Calculations on Ga2B2N3As (Pmm2, #25) (at 6 GPa) with rev-vdW-DF2 yield a longest distance from N to its first shell of neighbours of 1.788 Å and a change in volume of -12.33 %. Calculations on NbSi5C6 (P3m1) (+1.6% biaxial strain in the (0001) plane, other dimensions held) with PBEsol yield a mean distance to the nearest neighbour of 1.924 Å, a shortest distance from Si to its first shell of neighbours of 1.901 Å and a longest distance from Si to its first shell of neighbours of 1.930 Å. With LDA, we obtain for MnSe (I-4m2) (-2% biaxial strain in the (110) plane) a lattice constant a of 3.996 Å, a lattice constant c of 5.330 Å, a density of 5.231 g/cm³, a mean distance to the nearest neighbour of 2.402 Å, a shortest distance from Se to its first shell of neighbours of 2.402 Å and a longest distance from Se to its first shell of neighbours of 2.402 Å. In experiments on unstrained MnSe (Fm-3m), the density is 5.55 g/cm³ (288 K). Calculations on the iron cobalt sulfide FeCo3S8 (R-3, #148) (+2% isotropic strain within the (0001) plane) with PET-OMat-S (machine-learned potential) yield a volume of 14.1 Å³/atom. Calculations on AlB5N6 (Amm2) with r2SCAN+D3(BJ) yield a calculated band gap of 2.86 eV. With PBE+U, we obtain for the gadolinium nickel boride Gd2NiB10 (Pbam, #55) a lattice constant a of 5.576 Å, a lattice constant b of 11.13 Å and a lattice constant c of 4.162 Å. Calculations on the zirconium tantalum carbide ZrTa2C3 (C2/c, #15) with PBEsol (remark: doubtful: it includes the strain energy of another functional's geometry) yield a formation energy of -0.79 eV/atom. Calculations on the iron chromium silicide FeCrSi2 (P2_1, #4) (-1.5% axial strain in the [100] direction) with PBE yield a net magnetic moment of 0.30 μB/atom.